Computed values

transition-state theory on HSE06-D3(BJ)//r2SCAN+rVV10 run on amorphous Ta2O5 with 4.7×10¹⁴ OH/cm², reaction [C4H9S]* + MoCl5 → Cl* + [C4H9S]MoCl4 at a full inhibitor layer of butanethiol (bound by BuSH + OH* → C4H9S* + H2O; 3.1 per nm²), lateral cell area 1.27 nm², under 10 Pa of gas (remark: not checked against measurements; a higher saddle may lie on the way; from a constrained structure, not a true saddle; in the adsorbed product the ligand only bridges to the surface; one patch of a glass that a learned potential made; other bonds change too; the products lie above the transition state; the separated products may be too high; the slab has a lower form; with estimated vibrations) finished: log10 of the net rate per site in s⁻¹, ignoring competing reactions (250 °C) = 4.1, log10 of the net rate per site in s⁻¹, ignoring competing reactions (400 °C) = 4.1, log10 of the net rate per site in s⁻¹, ignoring competing reactions (550 °C) = 4.0
r2SCAN meta-GGA run on O vacancy near the interface of SiO2 on polar GaN surfaces, interface 1, GaN (0001) (Ga face)/amorphous SiO2, d = 5.8 Å into the SiO2, site bonded to 2 Si atoms (remark: one site in one model; one charge is only metastable; includes a wider rearrangement of the stack; not converged with the cell's size; the same calculation in HSE06 missed its lab check) finished: transition level above valence band of GaN (+2/+1) = 2.48 eV
optB86b-vdW run on AbbA-BccB-CaaC-stacked 3-layer InSe, site letters run upward through the stack, cations lowercase and anions uppercase (remark: not checked against measurements) finished: mean electrostatic potential at layer 2's atoms minus layer 1's (from the bottom) = 8.8 mV, mean electrostatic potential at layer 3's atoms minus layer 2's (from the bottom) = -25.9 mV
scalar-relativistic ωB97M-V run on free pair of neutral carbon and selenium atoms, lowest-lying state found, measured from the free-atom dissociation limit (remark: not checked against measurements) finished: interaction energy (0.9 Å apart) = 56.53 eV, interaction energy (1 Å apart) = 31.63 eV, interaction energy (1.1 Å apart) = 15.66 eV, interaction energy (1.2 Å apart) = 5.755 eV, interaction energy (1.3 Å apart) = -0.167 eV, interaction energy (1.4 Å apart) = -3.519 eV
TASK run on Si dangling bond back-bonded to two Si and one O near the interface of the Al2O3/SiO2/Si(001) stack, 0.5 Å into the silicon from its lower (001) interface with SiO2 (interface 4) (remark: one site in one model; shallow levels aren't counted) finished: stable charge with the Fermi level at the VBM of Si = 1 e, stable charge with the Fermi level at the CBM of Si = 0.00 e
RPBE-D3//r2SCAN+rVV10 run on MoOCl4/a-SiO2 (4.1 F nm⁻²), coverage 0.69 per nm², reacted: split into MoOCl3 (on O) and Cl (on Si), 1 Mo-Cl bond opened (remark: not checked against measurements; one small patch, and a learned potential made the glass; the surface is metastable, as it has a lower form; other products may be lower) finished: reactive adsorption energy from the gas (negative if exothermic) = -0.93 eV
r2SCAN molecular dynamics run on surface obtained by adding 0.8 HF units per nm² to clean Si(100) with p(2×2) dimer buckling, recoil ejection of H from the surface, H coordinated to 1 Si of the surface and sitting 0.07 Å below the top atom, one run after a 3.666 eV kick straight out along the normal, lateral cell area 1.18 nm², 0 K finished: force pulling the H back (at 2.15 fs) = 2.91 eV/Å, force pulling the H back (at 4.98 fs) = 2.37 eV/Å, force pulling the H back (at 9.26 fs) = 0.78 eV/Å, force pulling the H back (at 15.41 fs) = 0.32 eV/Å
a collision-limit estimate on ωB97M(2)//PBE0-D3(BJ) run on the gas-phase reaction Zr(OMe)3(OiPr) → Zr(OMe)2(OiPr) + OMe (remark: not checked against measurements) finished: log10 of an upper bound on the high-pressure rate constant in s⁻¹ (200 °C) = -32.0, log10 of an upper bound on the high-pressure rate constant in s⁻¹ (300 °C) = -22.9, log10 of an upper bound on the high-pressure rate constant in s⁻¹ (400 °C) = -16.5
r2SCAN meta-GGA run on InGaZnO4 in the amorphous state, H atom (of a hydroxyl; nearest O at 0.972 and 1.91 Å; its O has Zn at 1.94 Å (which has 4 O), In at 2.09 Å (5 O)) at interstitial H (charge +1; as a hydroxyl; nearest metals In at 2.6 Å, Ga at 2.7 Å, Zn at 2.7 Å, Zn at 2.8 Å and Ga at 3.0 Å) (remark: such values missed their lab check, which had only other elements; a learned potential made the glass) finished: quadrupole coupling C_Q of ²H = 0.271 MHz, field-gradient asymmetry η = 0.04
DFT (PBEsol) run on zinc-blende gallium(III) phosphide, O_i defect, charge state q = 0 (remark: rough, as an atom is too loosely held to be harmonic) finished: on-site force constant of O (softest direction) = 0.7 eV/Å², on-site force constant of O (intermediate direction) = 5.4 eV/Å², on-site force constant of O (stiffest direction) = 45.0 eV/Å²
r2SCAN+rVV10//rev-vdW-DF2 run on loss of one H atom from adsorbed CH3CH2OH to the Mo(110) surface, leaving CH3CH2O* and H* (remark: not checked against measurements) finished: reaction energy (each species adsorbed separately) = -1.72 eV
rev-vdW-DF2//r2SCAN+rVV10 run on RuO4 adsorbed on the fluorinated α-Al2O3(0001) surface with a bridging F density of 15.3 nm⁻², coverage 0.73 × 10¹⁴ cm⁻², molecular state (remark: not checked against measurements) finished: adsorption energy (negative if bound) = -0.23 eV
optB88-vdW//r2SCAN+rVV10 run on amorphous Si3N4 with 4.3 NH2 and 4.3 NH per nm², reaction N-H* + BuCCH → N-(BuCCH·H)* (BuCCH = 1-hexyne), 1.16 nm² cell (remark: not checked against measurements; its edge-sharing tetrahedra may be unusually reactive; one patch of a glass that a learned potential made; the slab has a lower form) finished: reaction energy (from the separated reactants to the adsorbed products) = -1.88 eV
DFT (PBEsol) run on hydroxyl-terminated wurtzite-type ZnO(10-10) with 3.0 terminal and 3.0 bridged OH per nm² plus 3.0 coadsorbed H2O per nm², band of the torsion of OH bonded to Zn (4 modes per cell), cell area 1.3 nm² (remark: not checked against measurements; rough, from few k-points) finished: infrared intensity (per cell, summed over both in-plane directions) = 200 km/mol
ωB97X-D3(BJ) run on gaseous AuBr3⁻, doublet, anion of: gold tribromide finished: Hirshfeld charge on the Au atom = 0.22 e, least positive Hirshfeld charge on one Br atom = -0.43 e, most positive Hirshfeld charge on one Br atom = -0.37 e, Hirshfeld spin population on the Au atom = 0.42, lowest Hirshfeld spin population on one Br atom = 0.10, highest Hirshfeld spin population on one Br atom = 0.37
HSE06 hybrid DFT run on beta-gallia, Fe_Ga defect, charge +1, spin 2, on the Ga site with 6 O at a mean 2.00 Å, about C1 symmetry, nucleus: Ga with 6 O at 1.92 to 2.15 Å, 3.11 Å from the atom with the most spin (remark: the ground state is unsure; the isotropic part lacks core polarization) finished: principal ⁶⁹Ga hyperfine value (smallest in size) = 4.94 MHz, principal ⁶⁹Ga hyperfine value (middle in size) = 5.10 MHz, principal ⁶⁹Ga hyperfine value (largest in size) = 7.49 MHz